Simulation summary

| Crystal | Space group | System | Theory | Result |
|---|---|---|---|---|
| intermetallic Mn3Fe3Co2Ni4 | P4mm | - | PBEsol+DMFT | largest paramagnetic-state d-shell local moment at long times 2.245 Bohr magnetons; maximum equal-time d-shell moment 2.826 Bohr magnetons |
| potassium indium bismuth bromide K2InBiBr6 | R3 | substitutional As on the Bi site, 1 in every 4 substituted | GW (G0W0 from r2SCAN) | theoretical largest spacing between adjacent energy levels near the Fermi level 2.603 eV; theoretical HOMO-LUMO energy gap ΔEHL 2.603 eV |
| cesium manganese bismuth chloride CsMnBiCl6 | P312 | - | AM05 | largest local spin magnetic moment μ_spin 4.511 Bohr magnetons |
| intermetallic YScRuAg | P4mm | (1 1 0) facet, 7.0 Å thick film | TASK | work function Φ 3.24 eV |
| nickel vanadium oxide NiVO4 | Imma | substitutional Ta on the vanadium site, 1 in every 6 substituted | PBEsol+DMFT | largest paramagnetic-state d-shell local moment at long times 0.938 Bohr magnetons; maximum equal-time d-shell moment 1.428 Bohr magnetons |
| intermetallic TaNb2W2Mo | Amm2 | (0 1 0) facet, 6.8 Å thick film | r2SCAN meta-GGA | work function Φ 4.75 eV |
| intermetallic MoIr3 | P63/mmc | substitutional Nb on the Mo site, doped with 16.7% niobium | r2SCAN meta-GGA | density of states N(E) averaged over approximately EF ± 0.4 eV 0.559 states/eV per atom |
| intermetallic NbW2Mo3 | Cmmm | (1 0 0) facet, 9.0 Å thick film | HSE06 hybrid DFT | density of states N(E) averaged over approximately EF ± 0.2 eV 0.533 states/eV per atom |